First-principles data

LAK run on AlB3N3P in Cm, (010) surface plane, 7.0 Å thin film finished: electron affinity = 3.92 eV
PW91 run on SrCaSTe in R3m, (11-20) surface, 8.8 Å film finished: electron affinity = 1.83 eV